When wurtzite GaN with Gd on 16.7% of the cation sites ((0001) film at -1% biaxial strain, one quasi-random Ga40Gd8N48 cell, single domain) is calculated with r2SCAN (remark: not checked against measurements), the piezoelectric constant e33 is 0.92 C/m2, the piezoelectric constant e31 is -0.58 C/m2, the piezoelectric constant e15 is -0.39 C/m2 and the e31,f is -0.93 C/m2.
We ran LDA on the noncentrosymmetric orthorhombic Pca2₁ polymorph of ZrO2 (biaxially strained (+2%) (101) film, monodomain state, direction 1 the long axis and direction 3 the polar axis, with P measured from fluorite) (remark: not checked against measurements) and found that its piezoelectric constant e33 is -1.68 C/m2, its piezoelectric constant e31 is -1.71 C/m2, its piezoelectric constant e32 is -1.61 C/m2, its piezoelectric constant e15 is -0.22 C/m2 and its piezoelectric constant e24 is 0.87 C/m2.
When polar orthorhombic HfO2 (space group 29) with cation-site Be at 6.25% and compensating O vacancies on 3.12% of the O sublattice (zero external stress, one Hf30Be2O62 SQS supercell, one domain, index 1 for the long axis and 3 for the polar axis, pointing along P relative to fluorite) is calculated with LDA (remark: not checked against measurements), the piezoelectric constant e33 is -1.19 C/m2, the piezoelectric constant e31 is -0.97 C/m2, the piezoelectric constant e32 is -1.11 C/m2, the piezoelectric constant e15 is 0.05 C/m2 and the piezoelectric constant e24 is 0.81 C/m2.
We ran LDA on zinc- and tantalum-codoped wurtzite AlN, with 25% and 12.5% of cation sites occupied, respectively (zero stress, one Al30Zn12Ta6N48 special quasirandom structure (SQS), single-domain) (remark: not checked against measurements) and found that its piezoelectric constant e33 is 1.98 C/m2, its piezoelectric constant e31 is -0.52 C/m2, its piezoelectric constant e15 is -0.30 C/m2 and its e31,f is -1.39 C/m2.